Simulation summary

Crystal, Symmetry, System, Theory, Remark, Result
CaAu4Cd2, I4/mmm, r2SCAN structure, r²SCAN + Boltzmann transport with a constant mean free path, "this method missed its lab check; a component's sign depends on the scattering that is assumed; the bands' parts of the mean Hall coefficient nearly cancel, so unequal scattering could change even its sign", ordinary weak-field Hall coefficient at 295 K (negative if electron-like) (field along a) -0.205 ×10⁻¹⁰ m³/C; ordinary weak-field Hall coefficient at 295 K (negative if electron-like) (field along c) 1.79 ×10⁻¹⁰ m³/C; ordinary weak-field Hall coefficient at 295 K (negative if electron-like) (averaged over directions) 0.459 ×10⁻¹⁰ m³/C
a-HfO₂ (6.7 OH/nm²), -, "inhibitor layer of hexafluoroacetylacetone (enol) (bound by Hhfac + OH* → C5HO2F6* + H2O), supercell area 1.19 nm², surface density 0.8 molecules per nm²", r²SCAN+rVV10, one patch of a glass that a learned potential made, mean length of the O-Hf bonds to the surface 2.26 Å; mean Bader charge of a molecule's largest adsorbed fragment -0.82 e; change in the cell's dipole moment from the uninhibited surface (positive if its positive end points outward) -0.09 e Å
amorphous Ta₄N₅ with one added Ta atom, -, "relaxed from the largest voids, site-averaged", RPBE on r²SCAN geometries, not checked against measurements; a learned potential made the glass; the glass settled further at some sites, solution energy (against bulk Ta) 0.35 eV
Co(NO) on Al/Co-terminated CoAl(110), -, -, rev-vdW-DF2, this method missed its lab check, "formation energy (against Co(s), NH3(g), H2O(g) and H2(g)) 2.54 eV"
Ga₂O₃ in the amorphous phase, -, "Ga atom (bonded to 5 O at 1.85 to 1.98 Å), quenched sample no. 2, free of defects", LAK on r²SCAN geometries, such values missed their lab check; a learned potential made the glass, quadrupole coupling C_Q of ⁷¹Ga -6.4 MHz
bare W(100), -, "one impact of a neutral 8 eV He atom, incident along the normal, on a line that passes 0.70 Å from W at the top and 1.57 Å from W 1.5 Å below the top, slab at 0 K, at the moment of the greatest force on the projectile", r²SCAN molecular dynamics, "one trajectory, not a mean", "force on the projectile 27.0 eV/Å; distance from the projectile to the nearest W atom 1.29 Å; depth of the projectile (below the host's highest atom, negative above it) -1.03 Å; kinetic energy of the projectile 2.02 eV"
interstitial O in non-crystalline Ga-Zn oxide of metal ratio Ga:Zn = 5:1, -, "at a site where it rests at charge 0 as a peroxide ion, with O bonded to Ga at 1.82 Å, and O bonded to Zn at 1.92 Å, Ga at 1.92 Å", DFT-HSE06, "a learned potential made the glass; not checked against measurements, and a related check on crystals missed; a single hole may be bound too weakly; one site in one model", effective correlation energy U -0.29 eV
tetragonal lead titanium oxide, "P4mm, No. 99", tin replacing lead, DFT-r2SCAN, -, "distance from the Sn atom to its nearest neighbour, O (charge +2) 2.19 Å; displacement of the Sn atom from the lattice site (charge +2) 0.26 Å"
beta-dimolybdenum nitride, -, -, rev-vdW-DF2, has imaginary modes, "highest phonon frequency, without LO-TO splitting 630 cm-1; zero-point energy 0.053 eV/atom; vibrational entropy at 298 K per mole of formula units 77.6 J/(mol K)"
clean (001)-oriented C54 TiSi₂ surface, -, "C atom (bonded to 3 H and O) of intact adsorbed MeOH, adsorption density 0.64 nm⁻²", r²SCAN on r²SCAN+rVV10 geometries, "the thin slab distorts; the surface is metastable, as it has a lower form", "Bader charge of C (ground state) 0.39 e; Bader charge of C (with the core hole, counting its charge) -0.68 e; adsorbate's gain of Bader electrons with the core hole (which overstates the charge transfer) 0.48"
B₂H₆ on Si(110) whose top Si atoms each carry one H, -, "non-dissociative adsorption, θ = 0.80 nm⁻²", r²SCAN+rVV10, -, deformation energy of the surface 0.00 eV; deformation energy of the adsorbate 0.00 eV; interaction energy of the deformed adsorbate and surface -0.18 eV; nonlocal dispersion term of the adsorption energy -0.13 eV
aqueous [Mn(HPO₄)(H₂O)₅] complex, -, "octahedral, sextet, ligand bound by 1 phosphoryl O, protonated at phosphoryl O; ligand, in any protonation state: phosphate", ωB97M-V/SMD//B3LYP-D4 with 12 explicit outer waters, -, total intrinsic atomic orbital charge on the outer waters 0.15 e
amorphous indium gallium zinc oxide with an atomic ratio of In:Ga:Zn = 3:1:2, -, "O atom (bonded to 3 In and 1 Zn at 1.87 to 2.59 Å), quenched sample no. 1, free of defects", LAK on r²SCAN geometries, such values missed their lab check; a learned potential made the glass, quadrupole coupling C_Q of ¹⁷O 3.78 MHz
diamond-cubic germanium, -, "nickel on a lattice site, net spin moment: 1 μB for charge -1, 2 μB for charge -2", HSE06 + one-dimensional multiphonon theory, "the spin is unsure; from an extrapolated curve; other routes probably dominate; such values missed their lab check badly, and real capture can be far faster", direct multiphonon capture cross-section at 300 K (hole capture at charge -2) 7.8e-19 cm²; direct multiphonon capture cross-section at 150 K (hole capture at charge -2) 9.1e-23 cm²; direct multiphonon capture cross-section at 450 K (hole capture at charge -2) 4.8e-17 cm²; direct multiphonon capture coefficient at 300 K (hole capture at charge -2) 1.5e-11 cm³/s; activation energy of the capture cross-section near 300 K (hole capture at charge -2) 0.30 eV
"Pca2₁ HfO₂ with 3.12% Sr on cation sites, compensated by vacancies on 1.56% of O sites", -, "(001)-oriented film, ε = +1% (biaxial), one Hf₃₁SrO₆₃ special quasirandom structure, monodomain, x1 along the long cell axis, x3 along P referenced to fluorite", DFT (LDA), not checked against measurements, "piezoelectric constant d33,f of a clamped film (along its normal) -4.66 pm/V"
"Pca2₁ Hf₀.₅Zr₀.₅O₂ with 6.25% Sc on cation sites, compensated by vacancies on 1.56% of O sites", -, "(001) growth plane, -1% biaxial strain, disorder represented by a single quasi-random Hf₁₅Zr₁₅Sc₂O₆₃ supercell", r²SCAN+rVV10, -, effective coordination number of Sc 6.3; mean bond length of Sc 2.129 Å; effective coordination number of Hf 6.7; mean bond length of Hf 2.122 Å; effective coordination number of Zr 6.7; mean bond length of Zr 2.134 Å